crystal & space group & system & expt. & method & net magnetization [μ_B/atom] \\
\hline
MnFeCoNi & #160 & - & MnFeCoNi (fcc, Fm-3m): saturation moment per atom = 0.19 μB (as-cast, not at 0 K) & optPBE-vdW & 0.82 \\
Sr3RuFe2O9 & #164 & - & - & SCAN+rVV10 & 0.73 \\
CsReCl6 & #166 & at 2 GPa & - & PBEsol+SOC & 0.23 \\
WTi3O8 & #71 & -1.2% isotropic strain within the (001) plane & - & PBEsol & 0.05 \\